First-principles data

- hydroxyl-covered monoclinic HfO<sub>2</sub>(-111) with OH densities of 2.3 nm⁻² (terminal) and 2.3 nm⁻² (bridging), adsorbed product of the step O-Hf(NMe2)3* → O-HfH(NMe2)2* + MeN=CH2 (earlier: Hf(NMe2)4 binds at O-H and loses NMe2 as HNMe2), coverage 0.76 per nm²: r2SCAN on r2SCAN+rVV10 geometries (remark: the product may have lower forms) vacuum-level shift upon adsorption (vs. the adsorbate-free surface) -0.41 eV
- hydroxylated α-cristobalite SiO<sub>2</sub>(101) (single silanols, 4.9 OH/nm²), Si atom (in C3H9O3Si; bonded to 3 C, and to O of the surface) of the adsorbed product of the step O-SiMe3* + O3 → O-SiMe2(CH2-OOOH)* (earlier: SiMe3(NMe2) binds at O-H and loses NMe2 as HNMe2), coverage 0.61 per nm²: r2SCAN ΔSCF on r2SCAN+rVV10 geometries (remark: its lab check passed, but had no case like this; the product may have lower forms) Si 2p3/2 core ionization energy (relative to the vacuum level of the surface with no adsorbate, calibrated using one experimental peak) 106.71 eV, Si 2p3/2 relative binding energy (substrate line set to zero) -1.93 eV, Si 2p3/2 initial-state shift vs. the substrate line -1.57 eV, screening component of the substrate-referenced silicon 2p3/2 binding-energy shift -0.36 eV
- amorphous-phase InGaZnO<sub>4</sub>, O atom (bonded to 1 In, 1 Ga and 2 Zn; 2.74 Å from the defect) at an O vacancy (charge +2; the missing O was bonded to 1 In and 3 Zn; nearest metals Zn at 2.0 Å, Zn at 2.1 Å, In at 2.3 Å, Zn at 2.6 Å and In at 3.2 Å): LAK on r2SCAN geometries (remark: such values missed their lab check; a learned potential made the glass) ¹⁷O quadrupolar coupling constant C_Q -1.76 MHz
- dicobalt hexacarbonyl tert-butylacetylene adsorbed on Mo(110), with half a layer of O in threefold hollows (2×1), coverage 0.55 per nm², reacted: 1 of its O on 2 Mo, 1 of its Co on 2 Mo, rearranged, and in the adsorbate 1 Co-C bond opened and 1 C-C and 1 Co-C bonds formed: rev-vdW-DF2 (remark: not checked against measurements; other products may be lower) energy of reactive adsorption from the gas phase, negative for exothermic adsorption -1.45 eV
- H/Si(001)-(2×1), band of the scissor of BH2 bonded to two Ge (one mode per cell) at the reacting site after the step BH3(g) + H* → BH2* + H2(g) (at a surface Ge atom next to Ge), 2.4 nm² cell: DFT (PBEsol) (remark: not checked against measurements; the product may have lower forms; rough, from few k-points) total in-plane IR intensity per cell (both components added) 33 km/mol
- one Fe atom on unsupported monolayer 1H-MoS<sub>2</sub> with a 21.8° tilt boundary of pentagon-heptagon pairs, S-S bonded: rev-vdW-DF2 on r2SCAN+rVV10 geometries (remark: not checked against measurements; leaving the opening costs more) ΔE‡ for passage through the sheet from the most stable site 1.10 eV
- bare Pt(111) slab, reaction [C2H4O]H* + MoO2Cl2 → [C2H4O]MoO2Cl* + HCl at a full inhibitor layer of ethanol (bound by EtOH → C2H5O* + ½ H2; 4.2 per nm²), 1.67 nm² cell, gas at 10 Pa: transition-state theory on r2SCAN+rVV10 (remark: not checked against measurements; an unconfirmed saddle; the reference layer relaxed to a lower form; the separated products may be too high; with estimated vibrations) log10 of the net rate per site in s⁻¹ at 250 °C, ignoring competing reactions 1.5, log10 of the net rate per site in s⁻¹ at 400 °C, ignoring competing reactions 1.2, log10 of the net rate per site in s⁻¹ at 550 °C, ignoring competing reactions 1.0
- (0001) surface of β-Si<sub>3</sub>N<sub>4</sub> bearing 6.0 NH<sub>2</sub> and 6.0 NH per square nanometer, band of the symmetric N-H stretch of weakly hydrogen-bonded NH2 bonded to Si (3 modes per cell) at the reacting site after the step N-H* + SiMe3(NMe2) → N-SiMe2(NMe2)* + CH4, 1.5 nm² cell: rev-vdW-DF2 (remark: the product may have lower forms) d<sub>avg</sub> of the bonds involved in the stretching mode 1.022 Å
- SrHfO<sub>3</sub> perovskite, (001) film at 0% biaxial strain, space group Pnma: DFT (PBEsol) (remark: not checked against measurements) strain energy E<sub>strain</sub> relative to the zero-stress cell 0.0 meV per formula unit, average in-plane normal stress (positive in tension) 0.1 GPa
- solution-phase Si–Br scission by NH<sub>3</sub> (halogen-etched silicon model cluster Si(SiH<sub>3</sub>)<sub>3</sub>–Br, water as solvent), 3 further explicit waters, etchant at 1 mol/L, associative path: ωB97M-V/SMD//B3LYP-D4 (remark: this method missed its lab check; no saddle was found, so a constrained structure stands in for it) electronic energy of the second saddle point (Si-Br breaking) relative to the separated-reactant asymptote -38.6 kJ mol⁻¹
- wurtzite GaN, point defect V<sub>Ga</sub>, charge -1, spin 1, about Cs symmetry, nucleus: Ga with 4 N at 1.92 to 1.95 Å, 1.92 Å from the atom with the most spin, mean of 4 alike: PBEsol on HSE06 geometries ⁶⁹Ga quadrupolar coupling constant C<sub>Q</sub> 11.6 MHz, spin density integrated over the atom's Voronoi cell -0.002 electrons
- polar orthorhombic (Pca21) HfO<sub>2</sub> with Ba on 3.12% of the cation sites and compensating vacancies on 1.56% of the O sites, clamped to the polar phase's (001) plane at +2% biaxial strain, in its own lowest orientation, one quasi-random Hf31BaO63 cell: DFT (PBEsol) (remark: not checked against measurements) pseudocubic lattice parameter, shortest axis 4.968 Å, intermediate axis length of the pseudocubic unit cell 5.121 Å, longest edge of the pseudocubic cell 5.354 Å